Relaxed structures from a DFT study of these cases:
- C on Ga's site with added H near the interface of Al2O3 on GaN(0001)
- C on Ga's site near the interface of Al2O3 on GaN(0001)

They can include metastable forms and reference structures, such as a clean host or a free molecule. Learned potentials proposed many of the starting structures, and made any amorphous part.

A periodic cell (Al52CGa74H4N75O79, charge +3), relaxed in r2SCAN:
285
Lattice="11.4785 0 0 -0.4415 11.47 0 -0.3313 -0.3754 23.6772" pbc="T T T"
N 5.584 3.245 0.001
N 0.789 10.098 0.046
N 8.729 2.471 0.116
N 2.518 4.014 0.091
N 10.946 4.803 0.133
N 7.857 5.507 0.062
N 6.522 0.179 0.248
N 0.328 1.705 0.196
N 4.741 6.272 0.186
N 6.955 8.562 0.169
N 3.895 9.37 0.198
N 1.678 7.074 0.268
N 10.039 7.843 0.299
N 9.142 10.901 0.287
Ga 5.139 1.493 0.68
Ga 2.154 2.203 0.7
Ga 7.34 3.75 0.675
Ga 2.535 10.637 0.74
Ga 8.284 0.744 0.84
Ga 10.462 3.027 0.76
Ga 4.302 4.477 0.757
Ga 1.217 5.257 0.804
Ga 9.569 6.024 0.809
Ga 6.546 6.759 0.779
Ga 3.473 7.584 0.828
Ga 0.332 8.371 0.831
Ga 5.654 9.834 0.833
Ga 10.955 11.351 0.781
Ga 8.678 9.093 0.883
N 5.159 1.45 2.691
N 2.106 2.213 2.687
N 10.485 2.998 2.722
N 7.381 3.746 2.692
N 4.295 4.501 2.73
N 6.52 6.798 2.748
N 2.525 10.632 2.723
N 10.933 11.398 2.733
N 8.264 0.712 2.776
N 1.22 5.286 2.761
N 9.605 6.043 2.775
N 3.424 7.577 2.782
N 0.345 8.348 2.78
N 8.714 9.099 2.819
N 5.627 9.864 2.783
Ga 0.34 1.721 3.341
Ga 5.63 3.22 3.343
Ga 6.491 0.195 3.372
Ga 3.411 0.934 3.366
Ga 8.716 2.497 3.37
Ga 2.538 3.989 3.366
Ga 10.934 4.768 3.39
Ga 7.838 5.511 3.372
Ga 4.756 6.28 3.365
Ga 1.659 7.066 3.413
Ga 10.061 7.825 3.412
Ga 6.946 8.579 3.41
Ga 3.849 9.371 3.393
Ga 0.772 10.136 3.38
Ga 9.158 10.899 3.379
N 6.485 0.194 5.326
N 0.32 1.742 5.295
N 8.718 2.49 5.33
N 5.621 3.221 5.313
N 2.521 4.004 5.333
N 10.929 4.782 5.348
N 7.849 5.538 5.332
N 4.751 6.297 5.323
N 0.727 10.158 5.332
N 9.134 10.905 5.324
N 3.376 0.908 5.366
N 1.638 7.089 5.389
N 10.086 7.853 5.397
N 6.944 8.604 5.359
N 3.818 9.377 5.374
Ga 4.3 4.506 5.933
Ga 11.329 -0.026 5.963
Ga 8.252 0.706 5.961
Ga 5.148 1.445 5.967
Ga 2.069 2.222 5.973
Ga 10.481 2.998 5.976
Ga 7.387 3.755 5.961
Ga 1.205 5.288 5.994
Ga 9.61 6.061 5.985
Ga 6.521 6.809 5.959
Ga 3.429 7.564 5.964
Ga 0.362 8.413 6.025
Ga 8.723 9.121 5.971
Ga 5.608 9.886 5.964
Ga 2.451 10.602 6.015
N 11.216 0.087 7.845
N 8.227 0.697 7.913
N 5.087 1.402 7.916
N 2.066 2.203 7.934
N 10.486 3.016 7.934
N 7.393 3.758 7.912
N 4.306 4.502 7.874
N 9.649 6.11 7.938
N 6.548 6.824 7.901
N 3.447 7.546 7.91
N 8.76 9.116 7.921
N 5.591 9.89 7.914
N 1.207 5.302 7.969
N 0.528 8.626 8.11
N 2.215 10.424 8.104
Ga 8.722 2.466 8.547
Ga 5.609 3.212 8.519
Ga 4.796 6.272 8.508
Ga 6.972 8.622 8.531
Ga 6.47 0.204 8.59
Ga 3.323 0.908 8.631
Ga 0.314 1.701 8.614
Ga 2.567 3.984 8.552
Ga 10.9 4.79 8.609
Ga 7.862 5.554 8.573
Ga 1.745 7.034 8.633
Ga 10.084 7.888 8.639
Ga 3.892 9.287 8.586
Ga 9.162 10.905 8.561
C 1.164 9.719 8.78
N 0.948 9.909 10.14
N 5.63 3.242 10.436
N 4.79 6.31 10.419
N 6.477 0.252 10.528
N 3.394 0.922 10.543
N 8.744 2.449 10.478
N 2.606 3.968 10.498
N 7.827 5.536 10.523
N 6.992 8.669 10.453
N 3.886 9.348 10.489
N 9.216 10.873 10.496
N 0.349 1.63 10.593
N 10.883 4.749 10.569
N 1.722 7.013 10.58
N 10.078 7.767 10.555
Ga 1.233 5.194 11.035
Ga 7.393 3.72 11.053
Ga 4.383 4.549 11.09
Ga 6.516 6.863 11.091
Ga 3.515 7.568 11.133
Ga 8.762 9.113 11.12
Ga 5.653 9.922 11.11
Ga 2.586 10.604 11.149
Ga -0.095 -0.171 11.199
Ga 8.278 0.678 11.185
Ga 5.14 1.527 11.201
Ga 2.12 2.214 11.201
Ga 10.471 2.932 11.161
Ga 0.339 8.19 11.245
Ga 9.538 6.016 11.307
H 8.351 0.558 12.712
O 1.139 4.996 12.849
O 6.577 7.393 12.837
O 7.315 3.335 12.859
O 4.806 4.793 12.91
O 3.884 7.507 12.914
O 9.073 8.927 12.921
O 5.314 10.014 12.899
O -0.138 10.568 12.864
O 4.717 1.976 12.959
O 1.832 2.419 13.012
O 2.548 10.775 13.005
O 10.405 2.995 13.074
O 9.035 6.114 13.137
O 0.24 7.799 13.125
Al 8.128 7.648 13.686
Al 5.616 3.318 13.76
Al 0.533 3.557 13.807
Al 5.292 8.403 13.838
Al 8.729 2.904 13.891
Al 4.053 6.06 13.939
Al 0.868 6.346 13.954
Al 4.118 10.921 13.976
Al 10.572 9.125 14.067
Al 1.14 11.086 14.226
Al 2.921 2.351 14.442
O 8.673 1.321 14.721
O -0.259 5.198 14.832
O 2.452 6.179 14.769
Al 9.365 5.727 14.927
O 6.971 8.628 14.852
O 5.575 0.481 14.993
O 4.14 3.601 14.974
O 4.237 9.436 14.986
O 0.423 0.74 15.061
O 3.113 0.656 15.103
O 5.096 6.87 15.075
O 9.679 7.618 15.087
O 6.681 2.976 15.214
O 8.99 4.015 15.181
O 0.694 9.584 15.167
O 9.459 10.24 15.152
Al 10.16 0.493 15.342
O 1.428 3.079 15.328
Al 7.059 1.171 15.587
O 7.545 5.954 15.631
Al 7.986 9.644 15.925
Al 6.517 7.326 16.141
Al 7.473 4.226 16.283
Al 4.556 0.833 16.498
Al 2.438 6.501 16.513
Al 0.668 1.968 16.599
Al -0.138 5.086 16.644
O 7.303 11.103 16.552
Al 4.34 3.962 16.707
Al 4.081 9.167 16.678
O 10.378 1.453 16.795
O 2.601 8.225 16.834
O 9.74 5.824 16.943
O 0.745 6.551 16.857
Al 0.973 9.073 16.855
Al 9.632 7.608 17.032
O 7.986 8.276 17.068
O 6.183 1.44 17.201
O 3.831 2.35 17.237
O 5.923 4.531 17.342
O 3.22 5.203 17.413
O 5.341 8.065 17.36
O 10.76 8.925 17.411
O 0.038 3.564 17.49
O 3.996 10.765 17.468
O 8.52 3.817 17.763
Al 9.594 2.457 17.997
Al 7.178 0.366 18.077
O 1.556 1.375 18.071
O 1.551 9.845 18.449
O 8.53 1.191 18.737
Al 9.062 5.355 18.69
Al 3.279 2.304 18.918
O 9.7 7.218 18.983
Al 5.073 7.682 19.071
Al 10.283 9.332 19.096
Al 1.545 -0.029 19.182
Al 5.886 4.639 19.164
O 5.924 10.806 19.256
O -0.62 11.04 19.291
Al 0.317 3.486 19.382
O 2.139 3.665 19.358
O 10.71 4.965 19.444
Al 2.928 5.317 19.375
O 4.648 6.013 19.42
O 1.669 6.644 19.446
O 3.749 8.824 19.436
O 8.694 10.127 19.384
Al 4.11 10.665 19.369
O 10.591 2.204 19.482
O 3.397 0.609 19.608
O 4.8 3.274 19.648
Al 1.941 8.451 19.64
Al 9.88 0.519 19.686
O 7.526 5.204 19.696
Al -0.199 6.676 19.815
Al 7.119 9.69 19.875
O 6.496 8.099 19.952
O 0.105 8.515 20.074
O 1.581 -0.28 21.134
O 0.531 3.632 21.321
O 3.039 5.141 21.309
O 3.983 10.63 21.34
O 9.328 0.647 21.419
O 6.718 2.085 21.358
Al 5.225 2.945 21.516
O 2.031 8.647 21.473
O 3.413 2.293 21.578
O 8.955 3.865 21.588
O 5.799 4.768 21.553
Al 7.593 5.134 21.623
O 10.778 6.327 21.56
Al 3.164 0.465 21.661
O 8.013 6.919 21.741
O 7.236 9.762 21.651
O 4.825 7.644 21.763
O 10.03 9.27 21.764
Al 0.471 9.595 21.753
Al 8.339 2.141 21.891
Al 2.232 3.645 21.859
Al 10.603 4.53 21.911
Al 6.624 8.073 21.887
Al 4.473 5.898 21.985
Al 3.657 9.007 22.003
Al 9.623 7.534 22.14
Al 8.762 10.486 22.133
H 6.216 -0.228 22.902
H -0.019 1.314 22.85
H 1.349 6.727 22.924
N 3.082 0.517 23.661

A periodic cell (Al52CGa74H4N75O79, charge +3), relaxed in r2SCAN:
285
Lattice="11.4785 0 0 -0.4415 11.47 0 -0.3313 -0.3754 23.6772" pbc="T T T"
N 0.792 10.091 0.045
N 8.735 2.462 0.124
N 2.522 4.005 0.084
N 10.946 4.789 0.129
N 7.853 5.499 0.051
N 0.333 1.693 0.203
N 4.745 6.267 0.175
N 6.957 8.56 0.164
N 3.901 9.369 0.188
N 6.535 0.177 0.253
N 1.683 7.064 0.252
N 10.033 7.836 0.298
N 9.151 10.898 0.288
Ga 5.15 1.488 0.678
Ga 2.156 2.197 0.704
Ga 7.346 3.744 0.674
Ga 4.304 4.476 0.75
Ga 2.541 10.63 0.738
Ga 10.47 3.014 0.771
Ga 1.217 5.247 0.791
Ga 9.566 6.01 0.798
Ga 6.549 6.758 0.772
Ga 3.478 7.584 0.815
Ga 0.334 8.359 0.817
Ga 5.657 9.832 0.832
Ga 10.962 11.34 0.793
Ga 8.298 0.737 0.858
Ga 8.676 9.097 0.885
N 5.178 1.443 2.685
N 2.11 2.205 2.691
N 10.503 2.972 2.736
N 7.392 3.731 2.686
N 4.303 4.5 2.72
N 1.223 5.265 2.741
N 6.526 6.796 2.741
N 2.533 10.627 2.716
N 10.953 11.378 2.748
N 8.292 0.692 2.797
N 9.606 6.013 2.756
N 3.434 7.577 2.764
N 0.346 8.324 2.759
N 8.717 9.105 2.819
N 5.634 9.861 2.782
Ga 5.637 3.218 3.334
Ga 6.51 0.188 3.378
Ga 3.427 0.933 3.355
Ga 0.354 1.694 3.37
Ga 8.726 2.486 3.377
Ga 2.547 3.982 3.36
Ga 10.94 4.751 3.388
Ga 7.835 5.5 3.363
Ga 4.761 6.282 3.36
Ga 1.67 7.043 3.382
Ga 10.047 7.803 3.377
Ga 6.951 8.577 3.412
Ga 3.857 9.369 3.392
Ga 0.791 10.1 3.377
Ga 9.191 10.888 3.418
N 6.528 0.19 5.333
N 3.409 0.931 5.336
N 0.353 1.678 5.348
N 8.739 2.472 5.336
N 5.633 3.231 5.299
N 2.538 3.999 5.322
N 10.939 4.748 5.348
N 7.833 5.522 5.318
N 4.747 6.313 5.317
N 1.662 7.036 5.328
N 10.036 7.8 5.323
N 0.768 10.07 5.322
N 6.949 8.61 5.362
N 3.824 9.392 5.373
N 9.224 10.888 5.395
Ga 5.186 1.454 5.945
Ga 4.312 4.521 5.928
Ga 8.302 0.685 5.977
Ga 2.105 2.23 5.977
Ga 10.504 2.964 5.979
Ga 7.398 3.743 5.956
Ga 1.215 5.272 5.997
Ga 9.595 6.025 5.968
Ga 6.519 6.812 5.957
Ga 3.409 7.58 5.959
Ga 0.316 8.296 5.978
Ga 8.736 9.091 5.975
Ga 5.61 9.889 5.975
Ga 2.463 10.64 5.992
Ga -0.47 11.359 6.009
N 8.359 0.646 7.93
N 5.184 1.45 7.892
N 2.111 2.264 7.935
N 10.525 2.943 7.941
N 7.414 3.734 7.904
N 4.323 4.545 7.87
N 9.578 6.003 7.921
N 6.529 6.842 7.9
N 3.391 7.606 7.91
N 0.277 8.14 7.867
N 8.758 9.098 7.928
N 5.552 9.915 7.923
N 1.209 5.277 7.969
N 2.215 10.694 8.025
N -0.208 11.281 8.045
Ga 5.635 3.254 8.513
Ga 4.758 6.339 8.5
Ga 6.944 8.646 8.527
Ga 6.534 0.209 8.575
Ga 3.441 1.038 8.603
Ga 8.742 2.451 8.557
Ga 2.592 4.035 8.555
Ga 10.897 4.762 8.591
Ga 7.815 5.535 8.565
Ga 1.655 7.095 8.598
Ga 10.05 7.785 8.586
Ga 3.774 9.382 8.568
Ga 9.267 10.839 8.601
Ga 0.39 1.755 8.66
C 0.945 10.707 8.714
N 0.889 10.452 10.026
N 5.63 3.285 10.431
N 4.758 6.362 10.416
N 6.495 0.28 10.513
N 3.437 1.006 10.521
N 8.742 2.471 10.484
N 2.611 4.018 10.504
N 7.787 5.554 10.521
N 10.037 7.773 10.547
N 6.973 8.701 10.452
N 3.836 9.403 10.475
N 9.225 10.893 10.513
N 0.348 1.698 10.617
N 10.867 4.777 10.563
N 1.679 7.075 10.589
Ga 1.223 5.212 11.035
Ga 7.387 3.736 11.059
Ga 4.388 4.594 11.087
Ga 6.489 6.899 11.083
Ga 3.483 7.626 11.127
Ga 8.743 9.137 11.126
Ga 5.623 9.958 11.089
Ga 2.57 10.688 11.111
Ga -0.063 -0.161 11.184
Ga 8.287 0.692 11.189
Ga 5.17 1.563 11.195
Ga 2.137 2.256 11.205
Ga 10.464 2.961 11.17
Ga 9.487 6.002 11.304
Ga 0.227 7.99 11.387
H 8.36 0.569 12.713
O 6.564 7.414 12.836
O 7.311 3.348 12.865
O 4.807 4.804 12.913
O 1.113 5.003 12.853
O 3.869 7.532 12.907
O 9.074 8.924 12.924
O 5.296 10.04 12.883
O -0.14 10.528 12.863
O 4.746 1.966 12.959
O 1.843 2.438 13.017
O 2.531 10.822 12.977
O 10.394 3 13.082
O 9.018 6.116 13.142
O 0.207 7.751 13.224
Al 8.114 7.656 13.689
Al 5.612 3.322 13.763
Al 0.523 3.547 13.81
Al 5.279 8.435 13.83
Al 8.72 2.908 13.897
Al 4.061 6.083 13.925
Al 0.869 6.303 14.021
Al 4.102 10.958 13.961
Al 10.552 9.139 14.096
Al 1.126 11.083 14.21
Al 2.909 2.355 14.46
O 8.664 1.329 14.733
O -0.277 5.163 14.847
O 2.473 6.157 14.774
Al 9.347 5.729 14.934
O 6.96 8.644 14.854
O 5.571 0.484 15.003
O 0.411 0.746 15.042
O 4.138 3.593 14.976
O 4.217 9.461 14.971
O 3.111 0.657 15.101
O 5.087 6.896 15.07
O 9.65 7.62 15.099
O 6.671 2.981 15.22
O 8.97 4.02 15.187
O 0.684 9.592 15.175
O 9.447 10.248 15.165
Al 10.151 0.502 15.342
O 1.421 3.077 15.335
Al 7.051 1.179 15.595
O 7.531 5.959 15.644
Al 7.972 9.654 15.935
Al 6.505 7.339 16.14
Al 7.461 4.228 16.291
Al 4.551 0.833 16.501
Al 2.451 6.501 16.514
Al 0.663 1.969 16.604
O 7.293 11.112 16.561
Al 4.337 3.958 16.708
Al -0.147 5.084 16.656
Al 4.075 9.177 16.664
O 10.377 1.454 16.799
O 0.746 6.555 16.805
O 2.601 8.225 16.83
Al 0.968 9.067 16.855
O 9.735 5.828 16.952
Al 9.611 7.612 17.04
O 7.97 8.286 17.077
O 6.174 1.448 17.211
O 3.82 2.348 17.239
O 5.915 4.53 17.349
O 3.216 5.199 17.418
O 5.329 8.073 17.358
O 10.754 8.917 17.415
O 0.04 3.565 17.497
O 3.991 10.766 17.47
O 8.517 3.817 17.767
Al 9.587 2.455 18.001
Al 7.168 0.373 18.085
O 1.55 1.37 18.07
O 1.545 9.839 18.448
O 8.525 1.192 18.743
Al 9.055 5.353 18.696
Al 3.278 2.302 18.922
O 9.69 7.218 18.991
Al 5.067 7.685 19.069
Al 10.28 9.331 19.1
Al 1.543 -0.032 19.183
Al 5.88 4.638 19.173
O 5.92 10.807 19.259
O -0.622 11.038 19.294
Al 0.313 3.483 19.385
O 2.136 3.661 19.362
O 10.706 4.965 19.443
Al 2.922 5.316 19.373
O 4.641 6.014 19.422
O 1.657 6.641 19.43
O 3.743 8.822 19.44
O 8.692 10.129 19.384
Al 4.106 10.662 19.369
O 10.587 2.201 19.483
O 3.392 0.605 19.607
O 4.798 3.268 19.649
Al 1.935 8.448 19.64
Al 9.877 0.517 19.688
O 7.521 5.203 19.698
Al -0.209 6.676 19.821
O 6.493 8.1 19.948
Al 7.117 9.691 19.874
O 0.101 8.511 20.077
O 1.58 -0.285 21.136
O 0.528 3.629 21.319
O 3.031 5.142 21.305
O 3.982 10.629 21.338
O 9.328 0.644 21.422
O 6.717 2.076 21.364
Al 5.223 2.939 21.517
O 5.793 4.762 21.543
O 2.029 8.64 21.472
O 3.411 2.288 21.575
O 8.95 3.859 21.586
Al 7.588 5.13 21.626
O 10.771 6.321 21.563
Al 3.163 0.46 21.662
O 8.007 6.916 21.737
O 7.237 9.761 21.65
O 4.826 7.641 21.758
O 10.028 9.266 21.764
Al 0.47 9.591 21.754
Al 8.339 2.135 21.898
Al 2.231 3.64 21.852
Al 10.597 4.522 21.91
Al 6.623 8.073 21.884
Al 4.471 5.896 21.974
Al 3.657 9.004 21.995
Al 9.616 7.531 22.14
Al 8.763 10.484 22.136
H 6.238 -0.228 22.907
H -0.018 1.298 22.857
H 1.356 6.716 22.908
N 3.088 0.514 23.664
N 5.257 2.865 23.672

A periodic cell (Al52CGa74H4N75O79, net moment 1 μB), relaxed in r2SCAN:
285
Lattice="11.4785 0 0 -0.4415 11.47 0 -0.3313 -0.3754 23.6772" pbc="T T T"
N 7.864 5.502 0.045
N 0.795 10.094 0.036
N 8.742 2.461 0.119
N 2.524 4.01 0.094
N 10.956 4.793 0.139
N 6.539 0.178 0.247
N 0.338 1.697 0.198
N 4.747 6.271 0.177
N 6.963 8.561 0.16
N 3.906 9.369 0.192
N 1.686 7.067 0.258
N 10.043 7.838 0.292
N 9.154 10.894 0.286
Ga 5.157 1.491 0.686
Ga 2.16 2.197 0.719
Ga 7.355 3.744 0.684
Ga 2.547 10.634 0.744
Ga 10.475 3.014 0.784
Ga 4.314 4.473 0.762
Ga 1.226 5.251 0.819
Ga 9.575 6.012 0.817
Ga 6.557 6.755 0.781
Ga 3.481 7.581 0.832
Ga 0.341 8.362 0.83
Ga 5.667 9.833 0.839
Ga 10.965 11.345 0.796
Ga 8.302 0.736 0.863
Ga 8.686 9.09 0.897
N 5.178 1.447 2.683
N 2.109 2.207 2.697
N 10.502 2.976 2.738
N 7.393 3.736 2.687
N 4.304 4.497 2.726
N 6.528 6.794 2.743
N 2.54 10.632 2.71
N 10.948 11.385 2.739
N 8.289 0.695 2.794
N 1.225 5.278 2.763
N 9.611 6.027 2.772
N 3.43 7.575 2.775
N 0.348 8.337 2.767
N 8.723 9.099 2.828
N 5.639 9.862 2.78
Ga 5.637 3.221 3.347
Ga 6.506 0.192 3.382
Ga 3.427 0.936 3.366
Ga 0.349 1.696 3.38
Ga 8.723 2.491 3.384
Ga 2.545 3.987 3.373
Ga 10.938 4.755 3.402
Ga 7.838 5.506 3.376
Ga 4.759 6.281 3.367
Ga 1.662 7.061 3.414
Ga 10.063 7.814 3.413
Ga 6.949 8.576 3.417
Ga 3.857 9.372 3.393
Ga 0.792 10.121 3.374
Ga 9.185 10.893 3.419
N 6.519 0.186 5.335
N 3.406 0.92 5.348
N 8.735 2.473 5.342
N 5.635 3.223 5.313
N 2.528 4 5.336
N 7.848 5.525 5.333
N 4.75 6.297 5.322
N 0.776 10.115 5.305
N 0.341 1.672 5.356
N 10.937 4.747 5.36
N 1.639 7.076 5.38
N 10.078 7.826 5.384
N 6.949 8.598 5.364
N 3.834 9.378 5.363
N 9.203 10.886 5.385
Ga 4.31 4.505 5.937
Ga 8.291 0.684 5.98
Ga 5.178 1.443 5.965
Ga 2.097 2.217 5.982
Ga 10.504 2.956 5.994
Ga 7.402 3.74 5.97
Ga 1.211 5.283 6.002
Ga 9.615 6.033 5.983
Ga 6.522 6.8 5.963
Ga 3.425 7.571 5.961
Ga 0.35 8.392 6.024
Ga 8.727 9.095 5.983
Ga 5.612 9.882 5.976
Ga 2.478 10.619 6.013
Ga -0.496 11.351 6.028
N 8.325 0.646 7.937
N 5.129 1.414 7.915
N 2.084 2.227 7.94
N 7.41 3.738 7.925
N 4.306 4.515 7.881
N 9.64 6.067 7.938
N 6.53 6.821 7.908
N 3.414 7.577 7.906
N 8.729 9.091 7.931
N 5.552 9.899 7.927
N 10.535 2.908 7.958
N 1.194 5.341 7.976
N 2.189 10.532 8.047
N 0.421 8.673 8.058
N -0.284 11.135 8.065
Ga 5.612 3.222 8.52
Ga 2.554 4.021 8.545
Ga 4.758 6.303 8.5
Ga 6.929 8.629 8.528
Ga 6.504 0.201 8.582
Ga 3.349 0.919 8.594
Ga 0.383 1.616 8.64
Ga 8.739 2.443 8.56
Ga 10.905 4.746 8.593
Ga 7.849 5.547 8.568
Ga 1.668 7.15 8.602
Ga 10.073 7.865 8.606
Ga 3.773 9.357 8.558
C 0.78 10.095 8.582
Ga 9.235 10.835 8.59
N 0.78 10.069 10.177
N 4.761 6.334 10.42
N 6.465 0.268 10.532
N 3.385 0.943 10.53
N 8.732 2.455 10.496
N 5.615 3.257 10.451
N 2.588 3.997 10.5
N 7.805 5.545 10.529
N 10.052 7.774 10.542
N 6.957 8.682 10.458
N 3.83 9.38 10.48
N 9.194 10.884 10.517
N 0.334 1.637 10.611
N 10.865 4.75 10.566
N 1.684 7.057 10.568
Ga 1.211 5.233 11.007
Ga 10.469 2.932 11.149
Ga 7.383 3.727 11.052
Ga 4.364 4.572 11.08
Ga 6.492 6.877 11.075
Ga 3.477 7.598 11.11
Ga 8.738 9.117 11.103
Ga 5.603 9.94 11.082
Ga 2.498 10.621 11.103
Ga 8.268 0.674 11.19
Ga 5.115 1.537 11.196
Ga 2.106 2.232 11.175
Ga 0.32 8.27 11.195
Ga -0.509 11.26 11.166
Ga 9.527 6.028 11.284
H 8.319 0.579 12.719
O 1.125 5.014 12.836
O 6.549 7.392 12.838
O 7.305 3.352 12.874
O 4.787 4.809 12.915
O 3.857 7.521 12.906
O 9.044 8.939 12.918
O 5.291 10.018 12.889
O -0.183 10.582 12.916
O 4.683 2.002 12.981
O 1.834 2.435 13.001
O 2.523 10.809 12.997
O 10.407 3.003 13.084
O 9.012 6.125 13.139
O 0.21 7.824 13.122
Al 8.105 7.655 13.663
Al 5.61 3.344 13.758
Al 0.546 3.561 13.786
Al 5.267 8.41 13.816
Al 8.736 2.912 13.879
Al 4.024 6.077 13.93
Al 0.843 6.367 13.925
Al 10.562 9.145 14.03
Al 4.097 10.926 13.957
Al 1.116 11.091 14.205
Al 2.951 2.358 14.401
O 8.668 1.341 14.737
O -0.275 5.227 14.831
O 2.421 6.2 14.768
Al 9.349 5.741 14.914
O 6.954 8.631 14.85
O 5.571 0.473 14.986
O 4.137 3.621 14.985
O 4.213 9.44 14.979
O 3.118 0.68 15.116
O 0.422 0.755 15.06
O 5.069 6.879 15.074
O 9.662 7.625 15.094
O 6.659 2.983 15.228
O 8.977 4.025 15.178
O 0.702 9.607 15.183
O 9.453 10.244 15.155
Al 10.157 0.496 15.329
O 1.431 3.091 15.319
Al 7.048 1.177 15.58
O 7.523 5.952 15.642
Al 7.98 9.643 15.916
Al 6.499 7.33 16.128
Al 7.468 4.226 16.289
Al 4.54 0.835 16.486
Al 2.414 6.493 16.515
O 7.293 11.099 16.544
Al 0.672 1.958 16.575
Al -0.163 5.071 16.636
Al 4.345 3.966 16.714
Al 4.064 9.163 16.669
O 10.379 1.427 16.797
O 2.579 8.22 16.84
O 9.722 5.829 16.945
O 0.74 6.5 16.923
Al 0.973 9.113 16.861
Al 9.627 7.615 17.021
O 7.979 8.281 17.067
O 6.175 1.432 17.199
O 3.836 2.356 17.254
O 5.927 4.525 17.365
O 3.231 5.214 17.412
O 5.331 8.068 17.354
O 10.765 8.923 17.416
O 0.002 3.541 17.475
O 3.989 10.762 17.459
O 8.526 3.811 17.762
Al 9.616 2.46 17.985
Al 7.182 0.365 18.068
O 1.54 1.363 18.054
O 1.556 9.858 18.455
O 8.535 1.195 18.725
Al 9.063 5.356 18.687
Al 3.312 2.318 18.942
O 9.702 7.229 18.985
Al 5.073 7.685 19.068
Al 10.276 9.316 19.106
Al 1.542 -0.018 19.185
Al 5.894 4.641 19.193
O 5.923 10.809 19.248
O 2.14 3.668 19.328
O -0.622 11.03 19.302
Al 0.321 3.486 19.376
O 10.723 4.971 19.411
Al 2.935 5.317 19.374
O 4.652 6.016 19.416
O 3.749 8.826 19.418
O 8.686 10.128 19.356
Al 4.106 10.667 19.361
O 10.598 2.199 19.483
O 1.685 6.645 19.463
O 3.399 0.613 19.596
Al 1.945 8.454 19.641
Al 9.877 0.516 19.679
O 4.807 3.274 19.661
O 7.54 5.205 19.7
Al -0.191 6.672 19.805
O 6.499 8.102 19.941
Al 7.119 9.693 19.87
O 0.116 8.508 20.067
O 1.585 -0.274 21.13
O 6.735 2.097 21.344
O 0.542 3.645 21.307
O 3.051 5.13 21.302
O 3.983 10.63 21.326
O 9.326 0.639 21.409
O 5.806 4.777 21.532
O 10.776 6.317 21.546
O 2.04 8.659 21.466
O 3.408 2.293 21.561
Al 5.238 2.945 21.557
O 8.971 3.862 21.584
O 7.243 9.764 21.64
Al 3.165 0.465 21.678
Al 7.605 5.134 21.651
O 8.019 6.925 21.727
O 4.828 7.646 21.745
O 10.03 9.267 21.74
Al 0.478 9.6 21.762
Al 8.349 2.139 21.907
Al 2.236 3.645 21.882
Al 10.613 4.524 21.937
Al 6.631 8.075 21.896
Al 4.477 5.899 21.991
Al 3.664 9.01 22.014
Al 9.628 7.529 22.142
Al 8.767 10.485 22.144
H 6.243 -0.227 22.903
H -0.01 1.307 22.854
H 1.358 6.713 22.914
N 3.092 0.518 23.656
N 5.261 2.87 23.657
